Calculated properties

r2SCAN run on ZB gallium arsenide, substitutional sulfur impurity at the arsenic site paired with a substitutional magnesium impurity at the gallium site (S_As–Mg_Ga), charge 0, C3v symmetry, atom: the defect's S, with 3 Ga and 1 Mg as neighbours finished: Einstein wavenumber ν̃_E in the stiffest direction with the remaining atoms held fixed = 255 cm⁻¹, Einstein wavenumber along the intermediate principal axis (all other atoms fixed) = 245 cm⁻¹, lowest principal Einstein frequency of the atom with the rest of the lattice held fixed = 245 cm⁻¹
r2SCAN run on vacancy-compensated Ho-doped Pca2₁ Hf0.5Zr0.5O2, Ho on 12.5% of cation sites and vacancies on 3.12% of O sites, zero pressure, single Hf14Zr14Ho4O62 SQS realization, uniform (no nucleation or domain walls) switching via Pbcm with through-plane O displacement past the cations (remark: not checked against measurements) finished: polarization switching barrier = 175.2 meV per formula unit, reaction energy of polarization switching, E_final − E_initial, without dopant rearrangement = 22.8 meV per formula unit, ferroelectric polarization Ps along c, half of the total reversal 2P_s = 70.6 μC/cm2
r²SCAN on HSE06 geometries run on wurtzite GaN in P63mc, Ge on Ga's site next to interstitial N, charge +1, spin 1/2, about C1 symmetry, nucleus: N with 1 N at 1.33 Å and 2 Ga at 1.89 to 1.90 Å, part of the defect and with the most spin finished: e²Qq/h (¹⁴N) = -4.03 MHz, Voronoi spin population of the atom = 0.504 electrons
r²SCAN+rVV10 run on bilayer of GaSe-type GaInS2 (S-Ga-In-S from the bottom) on ZrS2 midway between AbC AbbA and AbC BccB stacking, stacking written from the bottom layer up, anion sites capitalized, lattice mismatch fully accommodated by strain (remark: not checked against measurements) finished: energy relative to AbC AbbA stacking = 20.43 meV per unit cell, van der Waals gap (distance between facing atomic planes) = 3.198 Å, electrostatic potential difference (vacuum above minus vacuum below) = -377.0 mV
PBEsol ΔSCF on r²SCAN+rVV10 geometries run on bare Mo(110), O atom (bonded to C and Hf) of intact adsorbed Hf(OtBu)4, coverage 0.65 per nm² (remark: its lab check passed, but had no case like this) finished: O 1s binding energy (referenced to the Fermi level, calibrated to one measured line) = 531.19 eV
PBEsol ΔSCF on r²SCAN+rVV10 geometries run on hydroxylated m-HfO2(-111) with terminal and bridging OH coverages of 2.3 and 2.3 nm⁻², surface Hf atom (bonded to 6 O, and to Si of the adsorbate; 1.5 Å below the adsorbate-free surface's top heavy atom) beside intact adsorbed SiH2, areal coverage of 0.76 per square nanometer (remark: its lab check passed, but had no case like this; less sure for a transition metal in a compound) finished: Hf 4f7/2 CLS relative to the substrate component = -0.33 eV
optB86b-vdW on r²SCAN geometries run on tetragonal CuAl2 (copper dialuminide) in I4/mcm, vanadium diffusing by the vacancy mechanism, substitutional on the Al site, paired with V_Al finished: μ(V) at the transition state = 1.90 μB
harmonic transition-state theory on optB88-vdW//rev-vdW-DF2 run on reaction Rh(EtCp)(chd)* → Rh(EtCp)* + chd* on Rh(211) precovered with 1.1 (EtCp) per nm², 1.78 nm² cell, chd: 1,3-cyclohexadiene (remark: the same calculation in rev-vdW-DF2 missed its lab check on clean surfaces' barriers; DFT didn't follow the whole path; may be too fast, as any rise to the separated fragments isn't counted) finished: log₁₀ of the reaction probability per gas-surface collision at 300 °C, without blocking by the layer = 0.0
rev-vdW-DF2 run on SiH3SiHSiH3 adsorbed on CsCl-type RuSi(110), Ru/Si termination, O precoverage 12.3 nm⁻², 0.97 nm² of surface per periodic cell (remark: this method missed its lab check on clean surfaces; the surface itself rearranges; the layer rearranges into a lower form than its reference; a bond is so stretched that an adsorbate may be little more than its pieces; an adsorbed state may be short-lived; the search may have missed a lower arrangement of the layer; may include a further rebuilding of the surface; the clean surface was searched harder than the layer) finished: weakening of adsorption relative to the clean surface (positive if weaker) = 2.36 eV
r²SCAN on r²SCAN+rVV10 geometries run on NiSi(010) (clean surface, Pnma indexing, b = shortest axis), C atom (in C4H9S; bonded to 2 H and 2 C; one of 2 alike) of reacted BuSH (split into C4H9S (on Si) and H (on Si)), areal coverage of 0.89 per square nanometer (remark: the thin slab distorts; the surface is metastable, as it has a lower form; other products may be lower; the hole is probably overscreened in this small cell) finished: atoms-in-molecules (AIM) charge on C with the core vacancy present and its charge counted = -1.06 e, increase in the adsorbate's Bader electron population with the core hole (an overestimate of the charge transfer) = 0.33
RPBE at r²SCAN's lattice run on sapphire (alumina), substitutional nitrogen impurity at the oxygen site paired with a substitutional gallium impurity at the aluminum site (N_O–Ga_Al), charge +4, C1 symmetry, local vibrational mode: the highest of 2 (remark: its lab check passed, but had no case like this) finished: harmonic frequency = 981 cm⁻¹
HSE06 ΔSCF on r²SCAN+rVV10 geometries run on pristine hexagonal La2O3(0001), Si atom (bonded to 2 C and 2 N, and to O of the surface) of intact adsorbed SiMe2(NMe2)2, areal coverage of 0.83 per square nanometer (remark: not checked against measurements; a little less sure, as it converged slowly) finished: Si 2p3/2 core-level shift relative to Si bonded to 2 N and 2 C in gas-phase SiMe2(NMe2)2 = -0.89 eV
PBEsol run on antipolar orthorhombic Hf0.5Zr0.5O2 (Pbca) with 6.25% of the cations replaced by Sc and 3.12% of the anions by H, zero stress, one Hf15Zr15Sc2O62H2 special quasirandom structure (SQS) (remark: not checked against measurements) finished: energy relative to the polar orthorhombic Pca2_1 phase = -10.0 meV per formula unit
HSE06 run on wurtzite zinc oxide, lithium interstitial defect paired with a substitutional nitrogen impurity at the oxygen site (Li_i–N_O), charge +1, spin 1/2, about Cs symmetry, nucleus: O with 4 Zn at 1.93 to 2.00 Å, 3.14 Å from the atom with the most spin finished: site-projected net spin of p character (PAW sphere) = 0.033 electrons
PBE0-D3(BJ) on r²SCAN+rVV10 geometries run on amorphous SrTiO3, reaction Ti-O + HF → Ti-F + H-O of one molecule with one Ti-O bond, at one 1.8 Å bond picked as typical, with the attacked Ti bonded to 4 O, and the leaving O to 1 Ti and 4 Sr at angles of 83°, 86°, 106° and 120° to the bond (remark: a learned potential made the glass; the molecule falls apart with no barrier; the attacked bond doesn't fully break) finished: computed Γ-point band gap of the product supercell = 5.21 eV
r2SCAN run on tetragonal Mo2N (dimolybdenum nitride) in I41/amd, substitutional scandium impurity at the molybdenum site (Sc_Mo) (remark: not checked against measurements; the host's order may not be its lowest; the perfect host can distort, which makes this less sure; the ideal crystal is unstable in this method; may not be converged with the cell's size) finished: defect formation energy of dissolved Sc, chemical potentials fixed by bulk Sc and bulk Mo = -2.56 eV
r2SCAN run on zinc blende gallium phosphide, vacancy on the gallium sublattice paired with a substitutional nitrogen impurity at the phosphorus site (V_Ga–N_P), charge state -1, C_3v symmetry (remark: the cell may be too small) finished: mean N–Ga distance over 3 neighbors of the defect N atom in a 64-site cell with one k-point = 1.913 Å, total spin magnetic moment = 2 μB
HSE06 run on 4H-SiC in P63mc, Be on Si's site next to Mg on Si's site, 4H polytype, charge -1, spin 1/2, on the hexagonal site of Si and the hexagonal site of Si, about C1 symmetry, nucleus: Mg with 4 C at 2.06 to 2.19 Å, part of the defect, 2.17 Å from the atom with the most spin (remark: may be spin-contaminated) finished: ²⁵Mg NQCC = -15.0 MHz, quadrupolar asymmetry parameter ηQ = 0.54, Voronoi spin population of the atom = 0.079 electrons, s-projected spin magnetization within the atom's PAW sphere = -0.003 electrons, site-projected net spin of p character (PAW sphere) = 0.025 electrons, d-orbital spin population in the atom's PAW sphere = 0.009 electrons
HSE06 on r²SCAN geometries run on amorphous In-Ga-Zn oxide (In:Ga:Zn = 1:4:1), O atom (bonded to 1 In, 2 Ga and 1 Zn; to 1 In, 1 Ga and 1 Zn without the defect; 2.41 Å from the defect) at interstitial H (charge -1; as H on metal; nearest metals Zn at 1.7 Å, Zn at 1.7 Å, Ga at 2.6 Å, Ga at 3.1 Å and In at 3.3 Å) (remark: such values missed their lab check; a learned potential made the glass; usually not the lowest form at this charge) finished: C_Q(¹⁷O) = 4.91 MHz
RPBE on rescaled r²SCAN geometries run on hexagonal MoP (molybdenum phosphide) in P-6m2, free-standing 1.13 nm thick (11-20) film, slab of 7 atomic layers, ordered Cl adlayer (5.6 atoms/nm²) on the top surface (remark: functionals differ widely on its moments) finished: Fermi-level DOS normalized per conductor atom = 0.729 states/(eV atom)
r²SCAN+rVV10 run on B4 GaN with 2.08% P occupancy of the anion site, σ = 0, Ga48PN47 supercell (remark: not checked against measurements) finished: ε⊥(0) relative to c at fixed strain = 9.71, static dielectric constant along c at fixed strain = 10.73
transition-state theory on PBEsol run on Sb/graphene (single adatom) (remark: the same calculation in r2SCAN+rVV10 missed its lab check on barriers; a barrier under about 0.01 eV isn't resolved; the prefactor is assumed, and may be tenfold off; only a scale, as the barrier is under 3 kT) finished: site-to-site jump frequency per path along the easiest direction at 25 °C = 6e+12 s⁻¹, site-to-site jump frequency per path along the easiest direction at 100 °C = 7.5e+12 s⁻¹, site-to-site jump frequency per path along the easiest direction at 250 °C = 1.1e+13 s⁻¹, site-to-site jump frequency per path along the easiest direction at 400 °C = 1.4e+13 s⁻¹
LAK on r²SCAN geometries run on amorphous Ga-Zn-O with Ga:Zn = 5:1, O atom (bonded to 3 Ga; 2.98 Å from the defect) at an O vacancy (charge +2; the missing O was bonded to 3 Ga; nearest metals Ga at 2.2 Å, Ga at 2.5 Å, Ga at 2.6 Å, Ga at 3.1 Å and Zn at 3.1 Å) (remark: such values missed their lab check; a learned potential made the glass) finished: C_Q(¹⁷O) = 5.89 MHz
CCSD(T)//ωB97X-D3(BJ) run on ligand-exchange pathway from RhF6 + Al(C2H5)3 to Rh(C2H5)F5 + Al(C2H5)2F in the gas phase (remark: not checked against measurements; a species has a lower, rearranged form; a species is a high-lying quartet, not what would really form) finished: ΔH_rxn at 298 K = -342.5 kJ/mol